Simulation summary

KLaFe₂O₆ (P4/mmm), neutral missing K atom (v_K), 40-atom host supercell / HISS / net spin moment of the cell 31 μB / largest spin moment on one atom 3.684 μB
Ga₂Al₃N₅ (R3m), neutral missing N atom (v_N) (site 5 of 5), 40-atom host supercell / r2SCAN+D3(BJ)-ATM (remark: doubtful: the moment doesn't fit the electron count, so bands are partly filled on this k-mesh) / net spin moment of the cell 0.600 μB / largest spin moment on one atom 0.024 μB
MgTe (R3m), In incorporated on the Mg sublattice (In_Mg) (site 1 of 3), 1 in every 21 substituted / PBEsol+D3 (remark: doubtful: the moment doesn't fit the electron count, so bands are partly filled on this k-mesh) / net spin moment of the cell 0.750 μB / largest spin moment on one atom 0.202 μB
InAl4AsSb4 (R3m), neutral Sb vacancy (site 2 of 4), 70-atom cell / SCAN+rVV10 (remark: doubtful: the moment doesn't fit the electron count, so bands are partly filled on this k-mesh) / net spin moment of the cell 0.500 μB / largest spin moment on one atom 0.080 μB
LiRuF₆ (P312), neutral H interstitial (Hᵢ), 24-atom host supercell / PBEsol / net spin moment of the cell 8 μB / largest spin moment on one atom 1.993 μB
hexagonal perovskite Ba₅Nb₄O₁₅, Co incorporated on the Nb sublattice (Co_Nb) (3-fold site), 1 in every 4 substituted / PBEsol / net spin moment of the cell 2 μB / largest spin moment on one atom 1.103 μB
BaLaFeBiO₆ (Cm), neutral missing O atom (v_O) (site 2 of 4), 30-atom host supercell / HSEsol / net spin moment of the cell 12 μB / largest spin moment on one atom 4.016 μB
cubic perovskite SrSiO₃, Y incorporated on the Sr sublattice (Y_Sr), 1 in every 8 substituted / r2SCAN+D3(BJ)-ATM (remark: doubtful) / net spin moment of the cell 0.407 μB / largest spin moment on one atom 0.025 μB
Al₈P₅Sb₃ (Amm2), neutral missing P atom (v_P) (site 1 of 4), 32-atom host supercell / rSCAN / net spin moment of the cell 1 μB / largest spin moment on one atom 0.084 μB
Pb₆SnSe₄Te₃ (Cm), neutral antisite Se on the Pb sublattice (Se_Pb) (site 4 of 6), 42-atom host supercell / LDA (remark: doubtful: the moment doesn't fit the electron count, so bands are partly filled on this k-mesh) / net spin moment of the cell 0.888 μB / largest spin moment on one atom 0.335 μB
CdHgS₂ (P3m1), Bi incorporated on the S sublattice (Bi_S) (next to 4 Cd), 1 in every 16 substituted / r2SCAN (remark: doubtful: the moment doesn't fit the electron count, so bands are partly filled on this k-mesh) / net spin moment of the cell 0.685 μB / largest spin moment on one atom 0.221 μB
Cs₂NaMnH₆ (P3̄m1), neutral Cs self-interstitial (Csᵢ), 60-atom host supercell / optB88-vdW / net spin moment of the cell 11 μB / largest spin moment on one atom 1.898 μB
Ta₂VO₆ (P4₂/mnm), Lu incorporated on the Ta sublattice (Lu_Ta), 1 in every 8 substituted / r2SCAN (remark: not the ground state) / net spin moment of the cell 10 μB / largest spin moment on one atom 2.003 μB
CsFeI₄ (P2₁/c), Te incorporated on the I sublattice (Te_I) (site 4 of 4), 1 in every 16 substituted / PBEsol (remark: not the ground state) / net spin moment of the cell 19 μB / largest spin moment on one atom 3.547 μB
SnGe₃O₈ (C2), Bi incorporated on the Ge sublattice (Bi_Ge) (site 2 of 2), 1 in every 6 substituted / MVS / net spin moment of the cell 1.001 μB / largest spin moment on one atom 0.242 μB
PbCo₂F₆ (P3̄1m), neutral Co self-interstitial (Coᵢ), 27-atom host supercell / BLYP / net spin moment of the cell 19 μB / largest spin moment on one atom 2.654 μB
Ag₃NbSe₂Te₂ (Cmm2), Zn incorporated on the Ag sublattice (Zn_Ag) (site 2 of 2), 1 in every 12 substituted / r2SCAN+rVV10 / net spin moment of the cell 1 μB / largest spin moment on one atom 0.363 μB
V2Te3 (R-3c), neutral V-on-Te antisite, 30-atom cell / HISS / net spin moment of the cell 1.847 μB / largest spin moment on one atom 2.521 μB
Zn4SnGeO8 (C2/m), neutral Zn vacancy (6-fold site), 28-atom cell / r2SCAN / net spin moment of the cell 2 μB / largest spin moment on one atom 0.423 μB
ScInAl₂N₄ (C2/m), Cd incorporated on the Al sublattice (Cd_Al), 1 in every 8 substituted / PBEsol (remark: doubtful) / net spin moment of the cell 0.201 μB / largest spin moment on one atom 0.034 μB
cubic pyrochlore Ca₂Nb₂O₇, Te incorporated on the Ca sublattice (Te_Ca), 1 in every 8 substituted / mTASK / net spin moment of the cell 2 μB / largest spin moment on one atom 1.027 μB
VOF (P4₁2₁2), neutral Li interstitial (Liᵢ), 24-atom host supercell / r2SCAN+rVV10 / net spin moment of the cell 17 μB / largest spin moment on one atom 1.784 μB
ilmenite-type LiNbO3 (R-3), K substituting for Nb, 1 in 8 / PBEsol / net spin moment of the cell 1.999 μB / largest spin moment on one atom 0.323 μB
KNaPb2Br6 (R3), neutral Pb vacancy (site 2 of 2), 30-atom cell / r2SCAN / net spin moment of the cell 0.000 μB / largest spin moment on one atom 0.000 μB
ScGe₂TaO₈ (I4̄m2), neutral missing Ge atom (v_Ge) (site 1 of 2), 24-atom host supercell / r2SCAN+rVV10 / net spin moment of the cell 4 μB
Ga₆P₂As₃Sb (Pmm2), neutral missing P atom (v_P), 24-atom host supercell / HSE06 (remark: doubtful) / net spin moment of the cell 0.000 μB / largest spin moment on one atom 0.000 μB
PdBi₂MnO₆ (R3), Cr incorporated on the Mn sublattice (Cr_Mn), 1 in every 4 substituted / PBEsol (remark: not the ground state; doubtful: the moment doesn't fit the electron count, so bands are partly filled on this k-mesh) / net spin moment of the cell 9.265 μB / largest spin moment on one atom 2.538 μB
Hg₂NBr (P6₃/mmc), Se incorporated on the Br sublattice (Se_Br) (6-fold site), 1 in every 8 substituted / WC / net spin moment of the cell 1 μB / largest spin moment on one atom 0.905 μB
La₂PdZnO₆ (R3̄), neutral missing La atom (v_La), 30-atom host supercell / r2SCAN / net spin moment of the cell 2.999 μB / largest spin moment on one atom 0.523 μB
B₅SbAs₄ (R3m), neutral missing As atom (v_As) (site 2 of 4), 30-atom host supercell / PBEsol (remark: doubtful: the moment doesn't fit the electron count, so bands are partly filled on this k-mesh) / net spin moment of the cell 0.625 μB / largest spin moment on one atom 0.083 μB
Sr3CuPtO6 (C2/c), Nb substituting for Pt, 1 in 4 / r2SCAN+rVV10 (remark: not the ground state) / net spin moment of the cell 3 μB / largest spin moment on one atom 0.598 μB
CaCrP₂O₇ (P1̄), neutral antisite Ca on the Cr sublattice (Ca_Cr), 44-atom host supercell / LDA (remark: not the ground state) / net spin moment of the cell 12 μB / largest spin moment on one atom 3.971 μB